Simulation summary

- H2MgO8Se2 (space group P21/c): r2SCAN rms displacement at 298 K (Se, a) 0.097 Å, rms displacement at 298 K (Se, b) 0.090 Å, rms displacement at 298 K (Se, c) 0.103 Å, rms displacement at 298 K (O, a) 0.135 Å, rms displacement at 298 K (O, b) 0.129 Å, rms displacement at 298 K (O, c) 0.134 Å
- ZrNF (zirconium nitride fluoride) (space group P21/c): r2SCAN rms displacement at 298 K (F, a) 0.084 Å, rms displacement at 298 K (F, b) 0.111 Å, rms displacement at 298 K (F, c) 0.114 Å